{"compound": "the reaction C2H2* → CHC* + H* on Al-terminated NiAl(100)", "method": "optB88-vdW//rev-vdW-DF2", "remark": "the same calculation in rev-vdW-DF2 missed its lab check", "E_a from the adsorbed reactant [eV]": 1.45, "E_TS − E(gas-phase reactant) [eV]": -1.70}
{"compound": "Ga2O3 in the amorphous state", "system": "Ga atom (bonded to 4 O; 3.59 Å from the defect) at an O vacancy (charge +2; the missing O was bonded to 3 Ga; nearest metals Ga at 2.4 Å, Ga at 2.7 Å, Ga at 2.8 Å, Ga at 3.0 Å and Ga at 3.0 Å)", "method": "r2SCAN", "remark": "such values missed their lab check; a learned potential made the glass", "nuclear quadrupole coupling constant C_Q of ⁷¹Ga [MHz]": -6.2, "electric field gradient asymmetry parameter": 0.50}
{"compound": "H adsorbed on Al-terminated Al3Ti(110)", "system": "the most weakly bound atom of an adsorbed layer of 10.0 H atoms/nm² (7 per cell), with the others left on the surface, most stable site", "method": "rev-vdW-DF2", "greatest distance moved by a host atom under the combined influence of the cell's H atoms [Å]": 0.29, "host-lattice strain energy per cell due to all H atoms [eV]": 0.59}
{"compound": "hydroxylated wurtzite ZnO(0001), with 5.6 bridging OH per nm²", "system": "O atom (in C2H5O; bonded to C, and to 3 Zn of the surface) of the adsorbed product of the step OH* + EtOH → OEt* + H2O, coverage 0.92 per nm²", "method": "r2SCAN+rVV10", "remark": "the slab has an unscreened polarization field; the product may have lower forms", "length of the O–C bond [Å]": 1.40, "minimum O–Zn bond distance to the substrate [Å]": 2.09, "longest O–Zn bond length to the surface [Å]": 2.21, "vertical position with respect to the top non-H surface atom prior to adsorption [Å]": 0.0}
{"compound": "amorphous gallium zinc oxide with an atomic Ga:Zn ratio of 1:2", "system": "Zn atom (with a share of the trapped electrons; neighbours O at 1.96 and 1.96 Å; nearest metal Zn at 2.37 Å; 4.57 Å from the defect) at interstitial H (charge -1; as a hydroxyl; nearest metals Zn at 2.4 Å, Zn at 2.4 Å, Ga at 2.5 Å, Zn at 2.9 Å and Zn at 3.1 Å)", "method": "HSE06 on r2SCAN geometries", "remark": "such values missed their lab check; a learned potential made the glass; metals trap two of the electrons, and in HSE06 such forms are almost never as stable as charge +1; includes a lasting rearrangement of the glass", "C_Q(⁶⁷Zn) [MHz]": 44.8, "electric field gradient asymmetry parameter": 0.47}
{"compound": "(2×1)-reconstructed Ge(100) surface with each dimer atom capped by one Cl", "system": "C atom (in C8H24HfN4; bonded to 3 H and N; C-N 1.48 Å; one of 2 alike) of reacted Hf(NMe2)4 (turned into C8H24ClHfN4 (with Cl from the slab, on Ge)), coverage 0.78 per nm²", "method": "r2SCAN on r2SCAN+rVV10 geometries", "remark": "other products may be lower", "ground-state partial charge on C from Bader analysis [e]": 0.26, "Bader charge on C in the core-hole state, including the charge of the hole [e]": -0.82, "Bader electron gain ΔN of the adsorbate in response to core ionization (overestimates the transferred charge)": 0.20, "difference between the highest and lowest initial-state C 1s shifts of like atoms [eV]": 0.18}
{"compound": "[B(C6H5O7)(OH)]− in water", "system": "tetrahedral, singlet, ligand bound by 1 alcohol O and 2 carboxyl O, protonated at carboxyl O; ligand, in any protonation state: citrate", "method": "ωB97M-V/SMD//B3LYP-D4 with no outer waters", "q_IAO(B) [e]": 0.91, "net IAO charge of the citrate ligand [e]": -1.55, "IAO charge on the hydroxide ligand [e]": -0.36, "maximum hydrogen IAO charge [e]": 0.408}
{"compound": "vacuum-separated Hf0.5Zr0.5O2 (001) slab containing 6 cation planes and constructed from the non-centrosymmetric orthorhombic structure (space group Pca2_1)", "system": "polar axis c, Hf and Zr in alternate planes, 1×2 cell, with 2 × (OH⁻ added on the positive face and H⁺ added on the negative face), doped with 2 In for Hf and 1 O vacancy per 53 Å² cell, dopants in the outermost cation layer at the polarization's positive face", "method": "PBEsol on r2SCAN+rVV10 geometries", "remark": "not checked against measurements; includes a lasting rearrangement of the host; sensitive to the arrangement of H", "ΔE_vac(doped) − ΔE_vac(undoped) with ΔE_vac taken as positive minus negative polar face [eV]": 0.67}
{"compound": "Mo", "space_group": "Im-3m", "system": "pair of boron and nitrogen interstitials, 108-site supercell", "method": "r2SCAN", "remark": "not checked against measurements; the interaction reaches far, so further shells and periodic images may matter", "E_bind for the most energetically favourable geometry found (positive if bound) [eV]": 0.429}
{"compound": "solution-phase process Si(OH)2(NH2)(N(SiH3)2) + H2O2 → Si(OH)2(NH2)(OOH) + SiH3(NHSiH3) (solvent: water)", "system": "undissociated molecules at 1 mol/L in pure water, no explicit solvent", "method": "r2SCAN-D4/SMD//B3LYP-D4", "remark": "checked against only a few measurements", "Gibbs free energy change for the reaction at 25 °C [kJ/mol]": -26.3}
{"compound": "reaction HF* + O* → OH* + F* on Al/Cu-terminated η2-CuAl(001) (axes b < c < a)", "method": "harmonic transition-state theory on r2SCAN+rVV10//rev-vdW-DF2", "remark": "the same calculation in rev-vdW-DF2 missed its lab check on barriers", "log10 of the forward rate constant in s⁻¹ at 200 °C, per site at unit coverages": 12.1, "log10 of the forward rate constant in s⁻¹ at 300 °C, per site at unit coverages": 12.3, "log10 of the forward rate constant in s⁻¹ at 400 °C, per site at unit coverages": 12.4, "base-10 logarithm of the per-site reverse rate constant in s⁻¹ at 300 °C and unit coverages": -2.7}
{"compound": "fluorine substituting for oxygen at the 180-degree domain wall on (100) in tetragonal BaTiO3", "system": "with a and b clamped to SrTiO3, charge +1, defect at (0.5, 0.5, 0) of the non-polar parent's cell, one defect per 65 Å² of wall, wall moving held flat", "method": "LDA on r2SCAN+rVV10 geometries", "remark": "not checked against measurements; may not be converged with the cell's length", "E_b of the pristine domain wall (same wall area) [eV]": 0.378}
{"compound": "α-cristobalite SiO2(101) with 4.9 single silanols per nm²", "system": "band of the Si-O stretch of OH bonded to Si (mixed with the motion of the slab's own bonds; the lower in wavenumber of 2 such; one mode per cell) at the reacting site after the step O-SiMe3* + AlMe2(OiPr) → O-AlMe(OiPr)* + SiMe4 (earlier: SiMe3(NMe2) binds at O-H and loses NMe2 as HNMe2), 1.6 nm² cell", "method": "rev-vdW-DF2", "remark": "such values missed their lab check in r2SCAN+rVV10; the product may have lower forms", "harmonic vibrational frequency [1/cm]": 888}
{"compound": "one Cs atom on free-standing monolayer 1H-MoSe2 with two neighbouring empty Se columns", "method": "RPBE on r2SCAN+rVV10 geometries", "remark": "the same calculation in r2SCAN+rVV10 missed its lab check", "−ΔE_ads at the most stable site, relative to the free atom [eV]": 2.36, "ΔE_TS for atom permeation, referenced to the gas-phase atom [eV]": 1.15, "energy at the most stable site relative to an adatom on the pristine sheet [eV]": -1.35, "energy of the penetration transition state referenced to the adatom on the pristine sheet [eV]": 2.16}
{"compound": "Y,W-codoped polar orthorhombic ZrO2 (Pca2₁) with 6.25% Y and 3.12% W on the cation sites", "system": "stress-free, one quasi-random Zr29Y2WO64 cell", "method": "HSE06", "remark": "not checked against measurements", "a lattice parameter [Å]": 5.281, "b-axis length [Å]": 5.071, "unit-cell edge c [Å]": 5.096}
{"compound": "amorphous indium gallium oxide with an atomic In:Ga ratio of 1:5", "system": "In atom (bonded to 6 O; 2.71 Å from the defect) at interstitial H (charge +1; as a hydroxyl; nearest metals Ga at 2.5 Å, Ga at 2.6 Å, In at 2.7 Å, Ga at 3.2 Å and Ga at 3.4 Å)", "method": "r2SCAN", "remark": "not checked against measurements; a learned potential made the glass; includes a lasting rearrangement of the glass; without the cell's charged background, about 0.2 eV higher per unit of positive charge; with the core hole its sign may differ", "initial-state chemical shift of the In 1s binding energy from its mean in the defect-free film [eV]": 0.03, "initial-state In 1s core-level binding energy shift relative to the same atom in the defect-free structure [eV]": 0.22}
{"compound": "Bi3 cluster adsorbed on clean GaAs(110)", "system": "lowest heaped or upright form", "method": "r2SCAN+rVV10", "minimum intra-cluster Bi-Bi bond length [Å]": 2.89, "nearest-neighbor distance to a surface As atom [Å]": 2.69, "overall charge state of the cluster from Bader charge analysis [e]": 0.17, "total Hirshfeld spin moment of the cluster [Bohr magnetons]": 0.7, "E_adh (vs. isolated cluster at its as-adsorbed geometry, positive if bound) [eV]": 2.72}
{"compound": "reaction ScCp3(g) + 1/2 Si2Cl6(g) + 3 H2(g) → ScSi(s) + 3 CpH(g) + 3 HCl(g)", "method": "rev-vdW-DF2", "remark": "this method missed its lab check, putting depositions too far uphill", "reaction energy without zero-point or thermal corrections [eV]": 3.75, "reaction free energy at 200 °C with each gas at 1 bar [eV]": 2.46, "reaction free energy at 300 °C with each gas at 1 bar [eV]": 2.17, "reaction free energy at 400 °C with each gas at 1 bar [eV]": 1.89}
{"compound": "MoP", "space_group": "P-6m2", "system": "K_Mo", "method": "PBEsol on r2SCAN geometries", "remark": "not checked against measurements", "dissolution energy of K with elemental bulk K and Mo as reference states [eV]": 5.41}
{"compound": "an O vacancy with added H near the interface of amorphous Al2O3 on amorphous SiO2", "system": "2.1 Å into the amorphous Al2O3 from interface 1", "method": "HSE06", "remark": "one site in one model; a metastable level; the glass itself may hold the carrier; the passivant doesn't stay bonded at the defect; its depth differs with its charge; this method missed its lab check", "thermodynamic transition level ε(+2/+1) relative to the valence band maximum of amorphous Al2O3 [eV]": 0.97}
{"compound": "Si(110) with a monolayer of H (one on each outermost Si atom)", "system": "etch step (*Si)(*SiH)2SiH + H2O(g) → (*SiH)2SiH(OH) + *SiH (H2O breaking the Si-Si back bond), 1.25 nm² cell", "method": "r2SCAN+rVV10", "remark": "its k-points omit Γ, so the gap may be too wide; the product has a lower form", "calculated E_g of the thin slab with adsorbed products, surface states included [eV]": 2.11}
{"compound": "Al-doped GaP (F-43m, 7.7×10²⁰ cm⁻³, 3.12% of Ga sites substituted)", "system": "periodic array of neutral dopants, at the undoped r2SCAN lattice, no spin-orbit coupling", "method": "TASK on r2SCAN geometries", "remark": "not checked against measurements", "doping-induced valence band edge shift (aligned at the host cores) [eV]": -0.016, "band-unfolding weight of the VBM state [%]": 100, "aluminum character of the valence band edge [%]": 0.4, "host-core-aligned shift of the conduction band minimum (CBM) with doping [eV]": -0.010, "spectral weight retained by the conduction band edge [%]": 99, "proportion of the CBM wavefunction residing on Al [%]": 1.0}
{"compound": "amorphous indium zinc oxide with an atomic In:Zn ratio of 1:1", "system": "Zn atom (bonded to 4 O; 3.64 Å from the defect) at interstitial H (charge -1; as H on metal; nearest metals In at 1.8 Å, In at 2.7 Å, Zn at 2.9 Å, In at 2.9 Å and Zn at 3.5 Å)", "method": "r2SCAN", "remark": "such values missed their lab check; a learned potential made the glass; the structure isn't a minimum in HSE06; usually not the lowest form at this charge; the sign means little, as η is near 1", "C_Q(⁶⁷Zn) [MHz]": -7.6, "electric field gradient asymmetry parameter": 0.99}
{"compound": "reactant complex (RC) for the ligand-exchange reaction WH(O)Cl3 + BH3 → WH2(O)Cl2 + BH2Cl in the gas phase", "system": "singlet", "method": "ωB97X-D3(BJ)", "B–Cl separation for the bond created by the reaction [Å]": 3.38, "Mayer bond order (MBO) of the B–Cl bond created during the reaction": 0.00}
{"compound": "isolated Cl atom on suspended monolayer h-BN with one N monovacancy", "system": "the relaxed defect's two sides differ, and one is called the upper", "method": "HSE06-D3(BJ) on r2SCAN+rVV10 geometries", "remark": "r2SCAN+rVV10 missed the one such barrier measured; partly strain, at r2SCAN+rVV10's lattice constant", "energy at the permeation saddle point (free-atom limit taken as zero) [eV]": 0.61, "energy at the through-sheet transition state with respect to half a Cl2 molecule [eV]": 1.93, "penetration TS energy referenced to an adatom on the defect-free sheet [eV]": 1.11}
{"compound": "ZrO2 (Pca2₁)", "system": "(101) film at 0% biaxial strain, uniform polarization reversal through the tetragonal structure", "method": "LDA", "remark": "the same calculation in r2SCAN+rVV10 missed its lab check; real films switch at far lower fields", "E_c,int from the path's maximum slope, forward direction [MV/cm]": 11.4, "intrinsic E_c from the steepest slope of the path (backward) [MV/cm]": 11.3}
{"compound": "SiO2 on polar GaN surfaces", "system": "O vacancy (charge +2; 1.3 Å into the amorphous SiO2 from the interface at the N face (000-1) of GaN; nearest its centre are O at 1.8 Å, Si at 2.1 Å and O at 2.2 Å) in a stack", "method": "PBEsol on HSE06 geometries", "remark": "atoms' shifts narrowly missed their lab check; one small model of the interface; includes a wider rearrangement of the stack", "defect-induced N 1s BE shift in the initial-state approximation (one atom, 2.6 Å from the defect center) [eV]": 0.99, "defect-induced Si 2p BE shift in the initial-state approximation (one atom, 2.7 Å from the defect center) [eV]": 0.87, "defect-induced ΔE_B(N 1s) (initial state, one atom 2.7 Å from the defect center, lower of 2 distinct values there) [eV]": 0.96, "defect-induced initial-state N 1s binding-energy shift for one atom 2.7 Å from the defect center (higher-valued of 2 site types at that distance) [eV]": 1.08, "defect-induced O 1s BE shift in the initial-state approximation (one atom, 2.8 Å from the defect center) [eV]": 1.37, "defect-induced Ga 2p BE shift in the initial-state approximation (one atom, 3.1 Å from the defect center) [eV]": 1.01}
{"compound": "amorphous indium zinc oxide with an atomic In:Zn ratio of 1:3", "system": "O atom (bonded to 1 In and 3 Zn; 2.95 Å from the defect) at an O vacancy holding one H (charge +1; as H on metal; the missing O was bonded to 1 In and 3 Zn; nearest metals Zn at 1.8 Å, Zn at 2.0 Å, In at 2.4 Å, Zn at 2.5 Å and Zn at 3.0 Å)", "method": "HSE06 on r2SCAN geometries", "remark": "such values missed their lab check; a learned potential made the glass", "¹⁷O quadrupolar coupling constant C_Q [MHz]": -2.64}
{"compound": "Sc,W-codoped polar orthorhombic Hf0.5Zr0.5O2 (Pca2₁) with 12.5% Sc and 6.25% W on the cation sites", "system": "stress-free, one quasi-random Hf13Zr13Sc4W2O64 cell", "method": "r2SCAN", "remark": "not checked against measurements", "B_H [GPa]": 181, "shear modulus G (VRH) [GPa]": 100}
{"compound": "RuAl", "space_group": "Pm-3m", "system": "Cu_Ru–Cu_Ru defect pair, CsCl type structure, 108-site supercell, 3.08 Å apart, on lattice sites 2.98 Å apart, sharing 4 host neighbours", "method": "r2SCAN", "remark": "not checked against measurements", "E_b (positive if bound) [eV]": -0.011}
{"compound": "Zn at the Σ5 (310)[001] symmetric tilt grain boundary in fcc Ir", "system": "substituting on the most open Ir site, one solute atom per 0.94 nm²", "method": "r2SCAN", "remark": "this method missed its lab check", "segregation energy ΔE_seg from a bulk Ir substitutional site (negative if bound) [eV]": -0.31}
{"compound": "dissociation CoCl* → Co* + Cl* on Co/Si-terminated CoSi2(110)", "method": "RPBE//rev-vdW-DF2", "remark": "this method puts whole depositions too far uphill", "reaction energy for separately adsorbed reactants and products [eV]": -0.55}